Formula	System	Functional	Remark	Highest occupied level of the slab (after the step, with any gaseous product gone, relative to vacuum) [eV]	Lowest unoccupied level of the slab (after the step, with any gaseous product gone, relative to vacuum) [eV]	Change in the cell's outward dipole (after the step, with any gaseous product gone, from the surface before the step) [e Å]
amorphous SiO2 surface bearing 1.4 free OH groups per square nanometer	etch step (*O)SiF3 + HF(g) + HF(g) → *OH + HF(g) + SiF4(g) (HF breaking the last Si-O back bond, with a second HF as the proton's relay; once the site has reacted with 2 HF), at the Si that starts bonded to F at 1.56, F at 1.57, F at 1.58 and O at 1.59 Å, whose 1.59 Å bond breaks, 1.45 nm² cell	r2SCAN+rVV10	one patch of a glass that a learned potential made; one site of one small amorphous model; the surface is metastable, as it has a lower form	-7.82	-1.88	0.45